First-principles data

| Compound | Space group | Method | Width of the hyperbolic region [eV] |
|---|---|---|---|
| PbAm2O2 | I4/mmm | r2SCAN meta-GGA | 0.33 |
| LuNi₄P₂ | P4₂/mnm | r2SCAN meta-GGA | 0.00 |
| NbCrB4 | P6/mmm | r2SCAN meta-GGA | 0.00 |
| Y6BS5 | C2/m | r2SCAN meta-GGA | 0.00 |
| Pt5AgSi | P4/mmm | r2SCAN meta-GGA | 0.00 |
| Ni6InAl | P4/mmm | r2SCAN meta-GGA | 0.00 |
| Sr₄Ag₃Au | Pmm2 | r2SCAN meta-GGA | 0.00 |
| Pd₄Si | P4/nbm | r2SCAN meta-GGA | 0.00 |
| Nb₅W₂ | I4/mmm | r2SCAN meta-GGA | 0.00 |
| NbV₂B₄ | Immm | r2SCAN meta-GGA | 0.00 |
| Ta₃MnB₇ | Cmcm | r2SCAN meta-GGA | 0.00 |
| BaEu₂PtO₅ | P4̄b2 | r2SCAN meta-GGA | 0.00 |
| Ru5GaAl4 | P4/mmm | r2SCAN meta-GGA | 0.00 |
| Mg₃Au | P3̄c1 | r2SCAN meta-GGA | 0.00 |